compound  space group  system  method  computed bandgap [eV]
scandium chromium carbide Sc2CrC2  C2/m, monoclinic  (001) surface, 16.5 Å film  HSE  0.0
In4AlGaTe2Se4  Cm, monoclinic  -  TASK  1.7